1. Rb2CdZn2S4 (C2/m, no. 12): PET-OMat-S+D3(BJ) (machine-learned potential) (remark: without LO-TO splitting) maximum zone-center phonon frequency (no LO-TO splitting) 309 1/cm